Simulation summary

[PBEsol ΔSCF on r2SCAN+rVV10 geometries] CoSi2(111) (bare, Si-Co-Si termination), surface Co atom (bonded to 7 Si, and to N of the adsorbate; 0.4 Å below the adsorbate-free surface's top heavy atom) beside intact adsorbed benzotriazole, 0.91 nm⁻² coverage (remark: its lab check passed, but had no case like this; its calibration, in a metal, may not carry over): Co 2p3/2 core-level binding energy (CLBE, Fermi-level reference, aligned to one measured peak) = 778.66 eV